Simulation summary

## TiIrP (Pnma, No. 62)
PBEsol+U results
density of electronic states g(E) within roughly 0.4 eV on either side of the Fermi level: 0.334 states/eV per atom